Computed values

* RuPdGa2 in Pmma, (001) surface, sites: 2: the study of adsorption in the RPA (on RPBE's orbitals and structures) RPA energy of H at the top site relative to its most stable non-top site 0.17 eV, RPA energy of atop CO relative to its most stable non-atop site -0.25 eV
* Ca2PdAu in Fm-3m, (110) surface, sites: 2: the study of adsorption in the RPA (on RPBE's orbitals and structures) RPA energy of H at the top site relative to its most stable non-top site 0.19 eV, RPA energy of atop CO relative to its most stable non-atop site 0.00 eV
* trigonal Ni3Ga2GeSi3(0001) surface in No. 156, sites: 2: the study of adsorption in the RPA (on RPBE's orbitals and structures) RPA energy of H at the top site relative to its most stable non-top site -0.09 eV, RPA energy of atop CO relative to its most stable non-atop site -0.19 eV
* tetragonal Li2Pd2Zn(0 0 1) surface in No. 139, sites: 2: the study of adsorption in the RPA (on RPBE's orbitals and structures) RPA energy of H at the top site relative to its most stable non-top site -0.36 eV, RPA energy of atop CO relative to its most stable non-atop site 0.08 eV
* MgPdSi in Pnma, (010) surface, sites: 2: the study of adsorption in the RPA (on RPBE's orbitals and structures) RPA energy of H at the top site relative to its most stable non-top site -0.09 eV, RPA energy of atop CO relative to its most stable non-atop site 0.49 eV
* NiAs-type PtSn(10-10) surface, sites: 2: the study of adsorption in the RPA (on RPBE's orbitals and structures) RPA energy of H at the top site relative to its most stable non-top site 0.32 eV, RPA energy of atop CO relative to its most stable non-atop site -0.08 eV
* monoclinic MgHfPd2Cd(1 0 0) surface in No. 12, sites: 2: the study of adsorption in the RPA (on RPBE's orbitals and structures) RPA energy of H at the top site relative to its most stable non-top site 0.31 eV